| Crystal | Symmetry | System | Method | Remark | W_sep(with Ag) − W_sep(pure) per Ag atom for rigid cleavage [eV] | Peak tensile stress in unrelaxed cleavage [GPa] | Relative change in maximum cleavage stress compared with the pristine crystal [%] |
|---|---|---|---|---|---|---|---|
| Cu | Fm-3m | (111) cleavage through a layer of substitutional Ag on Cu sites, Ag areal density 2.01 nm⁻², i.e. 1 per 9 in-plane primitive cells, uncharged cell, interlayer spacing 2.06 Å at the cut | r2SCAN | not checked against measurements | -0.44 | 21.1 | -4.7 |